Crystal; Case; Functional; Remark; Log10 of the rate constant of the reaction from the adsorbed state in s⁻¹ (250 °C)
amorphous SiO2 with 4.1 OH per nm²; "reaction O-H* + Ru(dmbd)(CO)3 → O-Ru(CO)3(dmbd·H)* (Ru(dmbd)(CO)3 = tricarbonyl(2,3-dimethylbutadiene)ruthenium) at a full inhibitor layer of butylphosphonic acid (bound by BuPO3H2 + OH* → PC4H10O3* + H2O; 3.4 per nm²), 1.45 nm² cell, gas at 10 Pa"; transition-state theory on optB88-vdW//r²SCAN+rVV10; "not checked against measurements; from a constrained structure, not a true saddle; one patch of a glass that a learned potential made; the slab has a lower form; with estimated vibrations"; -36.7